Computed values

* clean (001) face of TiSi2 in the C54 structure, surface Si atom (bonded to 4 Ti and 2 Si, and to Mg of the adsorbate; level with the adsorbate-free surface's top heavy atom; one of 2 alike) beside intact adsorbed MgCp2, areal coverage of 0.64 per square nanometer: r²SCAN+rVV10 (remark: the thin slab distorts; the surface is metastable, as it has a lower form; partly dissociated, with a bond stretched by over 18%) shortest bond length Si-Ti 2.55 Å, longest bond length Si-Ti 2.78 Å, shortest bond length Si-Si 2.58 Å, longest bond length Si-Si 2.60 Å, bond length Si-Mg (to the adsorbate) 2.87 Å